Calculated properties

Mn3OF5 (P-1), +1.5% biaxial strain in the (001) plane | GGA-PBEsol (remark: not the ground state) | net magnetization 1.6 Bohr magnetons per atom
Cd6RuPtC2 (P4/mmm) | r²SCAN | net magnetization 0.2 Bohr magnetons per atom
MnNi2V2O8 (Cmce) | r²SCAN | net magnetization 0.7 Bohr magnetons per atom
MoVSe4 (P-6m2), -0.75% biaxial strain in the (0001) plane | rev-vdW-DF2 | net magnetization 0.1 Bohr magnetons per atom
cesium nickel trichloride (P63/mmc), +2.4% uniaxial strain along [0001], other dimensions held | r²SCAN | net magnetization 0.4 Bohr magnetons per atom
BaMn2O4 (Cmcm) | PBE+U | net magnetization 1.1 Bohr magnetons per atom
CoNi (R-3m) | GGA-PBEsol | net magnetization 1.2 Bohr magnetons per atom [expt.: CoNi (Fm-3m): saturation moment per atom 1.2 μB (extrapolated to 0 K and infinite field, magnetic induction)]
Cr2WMoN4 (Pmm2), +1.5% biaxial strain in the (001) plane | GGA-PBE | net magnetization 0.4 Bohr magnetons per atom
Sr2ZrRuO6 (I4/m) | optB86b-vdW | net magnetization 0.2 Bohr magnetons per atom
MnFeCoNi (P4mm), on the lattice of MnFePdNi | GGA-PBE | net magnetization 2.1 Bohr magnetons per atom [expt.: unstrained MnFeCoNi (fcc, Fm-3m): saturation moment per atom 0.19 μB (as-cast, not at 0 K)]
ordered NiHf0.5Ti0.5O3 (R3) | GGA-PBEsol | net magnetization 0.4 Bohr magnetons per atom
trichromium silicide (Fm-3m), +3% biaxial strain in the (110) plane | revPBE (remark: doubtful) | net magnetization 0.5 Bohr magnetons per atom